First-principles data

At the SevenNet-0 (machine-learned potential) level, In_{Cd} (next to 4 Te) in Cd2Zn3S2Te3 in Cm (1 in every 6 substituted) shows a substitution energy of 0.01 eV.
According to TM, Zr substituting for Ti in TiMo2Al8 in Cm (1 in 5) (remark: doubtful: it includes the strain energy of another functional's geometry) has a substitution energy of 0.15 eV.
According to HSE06 hybrid DFT, Ge_{Al} in Co2AlSi2 in P-3m1 (1 in every 9 substituted) has a substitution energy of 0.84 eV.
At the MACE-MPA-0 (machine-learned potential) level, As_{N} (next to 1 Ge, 1 Hf and 2 Si) in HfGe3Si2N8 in C2/m (1 in every 16 substituted) shows a substitution energy of 3.70 eV.
At the PET-OMat-S (machine-learned potential) level, Ag_{Hg} in stannite Cu2HgSiTe4 (1 in every 5 substituted) shows a substitution energy of -0.06 eV.
At the r2SCAN meta-GGA level, P_{As} in InAsS4 in I-4 (1 in every 5 substituted) shows a substitution energy of -1.09 eV.
According to PET-OMat-S (machine-learned potential), W_{As} in TaAs in I4_1md (1 in every 18 substituted) has a substitution energy of 4.14 eV.
At the SCAN level, Au_{Cu} in CuAl5 in P-3m1 (1 in every 4 substituted) (remark: doubtful: it includes the strain energy of another functional's geometry) shows a substitution energy of -0.72 eV.
At the DFT (PBEsol) level, P_{Ir} in Ba2IrO4 in I4/mmm (1 in every 5 substituted) shows a substitution energy of -4.00 eV.
At the HSE06 hybrid DFT level, Cr_{Al} in NiAs-type AlAs in P6_3/mmc (1 in every 18 substituted) (remark: doubtful: it includes the strain energy of another functional's geometry) shows a substitution energy of -0.16 eV.
According to r2SCAN+rVV10, Co substituting for Rh in RhAs3 in Im-3 (1 in 8) has a substitution energy of 0.86 eV.
At the DFT (PBEsol) level, Se_{Cl} (site 2 of 3) in La4InCl5 in P-1 (1 in every 20 substituted) shows a substitution energy of 0.07 eV.
According to HSE06 hybrid DFT, K substituting for Sr in SrAgSi in P63/mmc (1 in 8) has a substitution energy of 2.15 eV.
According to DFT (PBEsol), Li substituting for Cu in GdAgCu4 in F-43m (1 in 16) has a substitution energy of 0.20 eV.
According to r2SCAN meta-GGA, Hf_{Zr} (15-fold site) in Zr3AlC in Cmcm (1 in every 18 substituted) has a substitution energy of 0.01 eV.
At the MS-B86bl level, Se_{Sb} (next to 1 Al and 3 In) in InAl5P4Sb2 in P3m1 (1 in every 6 substituted) (remark: doubtful: it includes the strain energy of another functional's geometry) shows a substitution energy of -0.74 eV.
At the r2SCAN meta-GGA level, Cs_{Ba} in Ba2CaF6 in Immm (1 in every 8 substituted) shows a substitution energy of 7.33 eV.
According to MACE-MPA-0 (machine-learned potential), Cd_{Al} in GaAlS2Se in Cm (1 in every 6 substituted) has a substitution energy of 1.60 eV.
According to DFT (PBEsol), P_{Al} in alpha-Al2O3 (1 in every 16 substituted) has a substitution energy of 6.88 eV.
At the PET-OMat-S (machine-learned potential) level, Mo_{W} in WAl5 in P6_322 (1 in every 6 substituted) shows a substitution energy of -0.51 eV.
At the OFR2 level, Ge_{Sn} in Fe6SnSi in P4/mmm (1 in every 4 substituted) (remark: doubtful: it includes the strain energy of another functional's geometry) shows a substitution energy of -0.72 eV.
According to r2SCAN meta-GGA, Ba_{K} (10-fold site) in K3PdH5 in P4/mbm (1 in every 12 substituted) has a substitution energy of -0.15 eV.
At the r2SCAN meta-GGA level, Mo_{Cu} in chalcopyrite CuGaTe2 in I-42d (1 in every 16 substituted) shows a substitution energy of 3.25 eV.
At the r2SCAN+D3(BJ)-ATM level, Se substituting for Te (site 1 of 5) in Mg2Cd2ZnTe5 in Cm (1 in 15) shows a substitution energy of -0.67 eV.
According to HSE06 hybrid DFT, Cl substituting for S (site 1 of 3) in Zn2SSe in Pm (1 in 6) has a substitution energy of 1.94 eV.
According to HSE06 hybrid DFT, Ge_{C} (next to 2 Hf and 4 Ti) in Ti3Hf2C2N3 in C2 (1 in every 10 substituted) (remark: doubtful: it includes the strain energy of another functional's geometry) has a substitution energy of 4.32 eV.
According to DFT (PBEsol), W_{Cr} in CrTi2MoN4 in P3m1 (1 in every 4 substituted) has a substitution energy of -0.21 eV.
According to HSE06 hybrid DFT, As_{Sb} in RaCdSbF in P4/nmm (1 in every 8 substituted) has a substitution energy of -0.11 eV.
According to rVV10, Br_{Te} (6-fold site) in As2Te3 in P-1 (1 in every 21 substituted) has a substitution energy of -0.86 eV.
According to MS1, Rh substituting for Ta in D022 TaPd3 in I4/mmm (1 in 9) (remark: doubtful: it includes the strain energy of another functional's geometry) has a substitution energy of 2.09 eV.
At the r2SCAN+SOC level, Li_{Pd} (next to 6 Ge, 2 Ni and 2 Pt) in PtPd2Ni5Ge8 in Pm (1 in every 4 substituted) (remark: doubtful: it includes the strain energy of another functional's geometry) shows a substitution energy of 0.49 eV.
At the HSE06 hybrid DFT level, Au_{Li} in Li3SrTa4O12 in Im-3 (1 in every 6 substituted) shows a substitution energy of 5.39 eV.